r2SCAN+U+rVV10 predicts that CdI2-type VCl2 (P-3m1, No. 164) (evaluated at temperature T = 300 K) has a median phonon mean free path for heat conduction of 36 nm, a thermal-conductivity-weighted median phonon group velocity of 2.7 km/s and a κ-weighted median phonon relaxation time of 11 ps.
DFT-r2SCAN gives Sr3Ga3N5 (P-1) (at 600 K) a median phonon mean free path for heat conduction of 33 nm, a thermal-conductivity-weighted median phonon group velocity of 2.9 km/s and a κ-weighted median phonon relaxation time of 9.1 ps.
DFT-r2SCAN predicts that Tb3WO6(BO3) (P63, No. 173) (evaluated at temperature T = 600 K) has a median phonon mean free path for heat conduction of 12 nm, a thermal-conductivity-weighted median phonon group velocity of 2.7 km/s and a κ-weighted median phonon relaxation time of 4.0 ps.
DFT-r2SCAN predicts that CoMnCr4S8 (F-43m, No. 216) (evaluated at temperature T = 300 K) has a median phonon mean free path for heat conduction of 190 nm, a thermal-conductivity-weighted median phonon group velocity of 3.2 km/s and a κ-weighted median phonon relaxation time of 41 ps.
DFT-r2SCAN predicts that SrCuF4 (I4/mcm, No. 140) (evaluated at temperature T = 300 K) has a median phonon mean free path for heat conduction of 27 nm, a thermal-conductivity-weighted median phonon group velocity of 2.4 km/s and a κ-weighted median phonon relaxation time of 9.7 ps.
DFT-r2SCAN gives Al2MoO6 (P42/mnm, No. 136) (evaluated at temperature T = 600 K) a median phonon mean free path for heat conduction of 10 nm, a thermal-conductivity-weighted median phonon group velocity of 4.4 km/s and a κ-weighted median phonon relaxation time of 1.9 ps.
DFT-r2SCAN predicts that 2H-CuGaO2 (P63/mmc, No. 194) (evaluated at temperature T = 600 K) has a median phonon mean free path for heat conduction of 53 nm, a thermal-conductivity-weighted median phonon group velocity of 3.6 km/s and a κ-weighted median phonon relaxation time of 12 ps.
r2SCAN+rVV10 predicts that Mg2CdTeSe2 (Cmc21) (at 300 K) has a median phonon mean free path for heat conduction of 88 nm, a thermal-conductivity-weighted median phonon group velocity of 1.7 km/s and a κ-weighted median phonon relaxation time of 50 ps.
r2SCAN+U gives CrSnAsO6 (P42nm, No. 102) (evaluated at temperature T = 300 K) a median phonon mean free path for heat conduction of 120 nm, a thermal-conductivity-weighted median phonon group velocity of 4.2 km/s and a κ-weighted median phonon relaxation time of 22 ps.
DFT-r2SCAN predicts that SrAlSiN3 (P21, No. 4) (evaluated at temperature T = 600 K) has a median phonon mean free path for heat conduction of 92 nm, a thermal-conductivity-weighted median phonon group velocity of 4.3 km/s and a κ-weighted median phonon relaxation time of 15 ps.
DFT-r2SCAN gives Ba3Ga2N4 (Pnna) (at 600 K) a median phonon mean free path for heat conduction of 3.6 nm, a thermal-conductivity-weighted median phonon group velocity of 2.0 km/s and a κ-weighted median phonon relaxation time of 2.1 ps.
DFT-r2SCAN gives Mg3SeS2 (Immm, No. 71) (evaluated at temperature T = 300 K) a median phonon mean free path for heat conduction of 35 nm, a thermal-conductivity-weighted median phonon group velocity of 3.6 km/s and a κ-weighted median phonon relaxation time of 8.8 ps.
DFT-r2SCAN predicts that Fe3Al2Si3 (P-1, No. 2) (evaluated at temperature T = 300 K) has a median phonon mean free path for heat conduction of 50 nm, a thermal-conductivity-weighted median phonon group velocity of 4.6 km/s and a κ-weighted median phonon relaxation time of 10 ps.
DFT-r2SCAN predicts that CaPdF6 (P-31c, No. 163) (evaluated at temperature T = 300 K) has a median phonon mean free path for heat conduction of 9.6 nm, a thermal-conductivity-weighted median phonon group velocity of 2.2 km/s and a κ-weighted median phonon relaxation time of 4.5 ps.
DFT-r2SCAN predicts that Na2PdP2O7 (C2/c) (at 300 K) has a median phonon mean free path for heat conduction of 18 nm, a thermal-conductivity-weighted median phonon group velocity of 2.3 km/s and a κ-weighted median phonon relaxation time of 7.1 ps.
r2SCAN+rVV10 gives Ba2SrB2S6 (C2/m, No. 12) (evaluated at temperature T = 300 K) a median phonon mean free path for heat conduction of 19 nm, a thermal-conductivity-weighted median phonon group velocity of 2.3 km/s and a κ-weighted median phonon relaxation time of 7.0 ps.
r2SCAN+U predicts that NiTiTeO6 (P-31c) (at 300 K) has a median phonon mean free path for heat conduction of 42 nm, a thermal-conductivity-weighted median phonon group velocity of 3.4 km/s and a κ-weighted median phonon relaxation time of 10 ps.
r2SCAN+rVV10 predicts that Cu3TaTe3Se (R3m) (at 300 K) has a median phonon mean free path for heat conduction of 86 nm, a thermal-conductivity-weighted median phonon group velocity of 1.7 km/s and a κ-weighted median phonon relaxation time of 46 ps.
r2SCAN+rVV10 predicts that CsDyS2 (P63/mmc, No. 194) (evaluated at temperature T = 300 K) has a median phonon mean free path for heat conduction of 27 nm, a thermal-conductivity-weighted median phonon group velocity of 2.0 km/s and a κ-weighted median phonon relaxation time of 15 ps.
r2SCAN+rVV10 gives Ba6Te3SeS2 (C2/m) (at 600 K) a median phonon mean free path for heat conduction of 17 nm, a thermal-conductivity-weighted median phonon group velocity of 1.7 km/s and a κ-weighted median phonon relaxation time of 8.3 ps.
DFT-r2SCAN gives SrAsO3 (P1, No. 1) (evaluated at temperature T = 300 K) a median phonon mean free path for heat conduction of 10 nm, a thermal-conductivity-weighted median phonon group velocity of 2.2 km/s and a κ-weighted median phonon relaxation time of 4.1 ps.
r2SCAN+U predicts that Mg5CoO6 (C2/m) (at 300 K) has a median phonon mean free path for heat conduction of 76 nm, a thermal-conductivity-weighted median phonon group velocity of 5.4 km/s and a κ-weighted median phonon relaxation time of 13 ps.
DFT-r2SCAN predicts that ordered CaSe0.5S0.5 (P4/mmm, No. 123) (evaluated at temperature T = 600 K) has a median phonon mean free path for heat conduction of 16 nm, a thermal-conductivity-weighted median phonon group velocity of 2.9 km/s and a κ-weighted median phonon relaxation time of 6.3 ps.
r2SCAN+rVV10 predicts that In2Se3 (C2/m, No. 12) (evaluated at temperature T = 300 K) has a median phonon mean free path for heat conduction of 9.2 nm, a thermal-conductivity-weighted median phonon group velocity of 1.8 km/s and a κ-weighted median phonon relaxation time of 4.9 ps.
DFT-r2SCAN gives SrWN3 (P1) (at 600 K) a median phonon mean free path for heat conduction of 14 nm, a thermal-conductivity-weighted median phonon group velocity of 2.6 km/s and a κ-weighted median phonon relaxation time of 5.0 ps.
DFT-r2SCAN gives BaMg2Al2N4 (Cm, No. 8) (evaluated at temperature T = 600 K) a median phonon mean free path for heat conduction of 23 nm, a thermal-conductivity-weighted median phonon group velocity of 3.5 km/s and a κ-weighted median phonon relaxation time of 7.1 ps.
DFT-r2SCAN gives ordered In0.75Ga0.25N (Cm, No. 8) (evaluated at temperature T = 300 K) a median phonon mean free path for heat conduction of 240 nm, a thermal-conductivity-weighted median phonon group velocity of 2.7 km/s and a κ-weighted median phonon relaxation time of 84 ps.
DFT-r2SCAN predicts that Ca2RhSnO6 (P21/c, No. 14) (evaluated at temperature T = 600 K) has a median phonon mean free path for heat conduction of 16 nm, a thermal-conductivity-weighted median phonon group velocity of 3.4 km/s and a κ-weighted median phonon relaxation time of 4.1 ps.
r2SCAN+rVV10 gives Sr4BiNTe (I4mm, No. 107) (evaluated at temperature T = 600 K) a median phonon mean free path for heat conduction of 9.2 nm, a thermal-conductivity-weighted median phonon group velocity of 1.9 km/s and a κ-weighted median phonon relaxation time of 4.6 ps.
DFT-r2SCAN gives rock-salt NbC (Fm-3m) (at 600 K) a median phonon mean free path for heat conduction of 68 nm, a thermal-conductivity-weighted median phonon group velocity of 3.2 km/s and a κ-weighted median phonon relaxation time of 21 ps.
DFT-r2SCAN predicts that Si (C2/m, No. 12) (evaluated at temperature T = 300 K) has a median phonon mean free path for heat conduction of 330 nm, a thermal-conductivity-weighted median phonon group velocity of 4.3 km/s and a κ-weighted median phonon relaxation time of 67 ps.
r2SCAN+rVV10 predicts that KYS2 (R-3m, No. 166) (evaluated at temperature T = 300 K) has a median phonon mean free path for heat conduction of 23 nm, a thermal-conductivity-weighted median phonon group velocity of 2.6 km/s and a κ-weighted median phonon relaxation time of 8.2 ps.